Simulation summary

Task: estimate the r2SCAN+rVV10, against HSE06's band edges result for As substituting for Te in tetragonal AgCd₂AlTe₄ in I4̄2m.
Answer: defect's acceptor level, above the valence-band top 0.47 eV and defect's deepest level, from the nearer band edge 0.47 eV

Task: estimate the r2SCAN, against HSE06's band edges result for O substituting for Ge in cubic In₄GeS₄ in Pa3̄.
Answer: defect's acceptor level, above the valence-band top 1.94 eV, defect's deepest level, from the nearer band edge 0.99 eV, peak of the defect's emission 0.84 eV and defect's classical barrier to capture 0.96 eV